Simulation summary

[HSE06] ErBiO3 [R3c] (remark: with a line 93% as strong at 249 cm⁻¹): wavenumber of the most intense infrared band calculated with HSE06 = 342 cm^-1
[HSE06] Fe₄Ti₂O₉ [#9] (remark: with a line 94% as strong at 412 cm⁻¹): wavenumber of the most intense infrared band calculated with HSE06 = 275 cm^-1
[HSE06] Ag2HgSnSe2S2 [C2] (remark: with a line 83% as strong at 231 cm⁻¹): wavenumber of the most intense infrared band calculated with HSE06 = 333 cm^-1
[HSE06] CuZn₂GaTe₄ [#121] (remark: with a line 92% as strong at 175 cm⁻¹): wavenumber of the most intense infrared band calculated with HSE06 = 203 cm^-1
[HSE06+D3] Ca(OH)I [#186] (remark: with a line 86% as strong at 300 cm⁻¹): wavenumber of the most intense infrared band calculated with HSE06 = 690 cm^-1
[HSE06+D3] YInTe₃ [#36] (remark: with a line 84% as strong at 141 cm⁻¹): wavenumber of the most intense infrared band calculated with HSE06 = 162 cm^-1
[HSE06+D3] Ca2P2Se6 [R-3] (remark: with a line 94% as strong at 464 cm⁻¹): wavenumber of the most intense infrared band calculated with HSE06 = 197 cm^-1
[HSE06] cubic perovskite AgMgF3 [Pm-3m] (remark: with a line 97% as strong at 500 cm⁻¹): wavenumber of the most intense infrared band calculated with HSE06 = 273 cm^-1
[HSE06] Ba₂CoGe₂O₇ [#113] (remark: with a line 92% as strong at 697 cm⁻¹): wavenumber of the most intense infrared band calculated with HSE06 = 312 cm^-1
[HSE06+D3] CsBeF₃ [#62] (remark: with a line 90% as strong at 806 cm⁻¹): wavenumber of the most intense infrared band calculated with HSE06 = 928 cm^-1
[HSE06+D3] Sb₄Se₃ [#62] (remark: with a line 98% as strong at 175 cm⁻¹): wavenumber of the most intense infrared band calculated with HSE06 = 207 cm^-1
[HSE06] CuGeAsS [R3m] (remark: with a line 89% as strong at 267 cm⁻¹): wavenumber of the most intense infrared band calculated with HSE06 = 406 cm^-1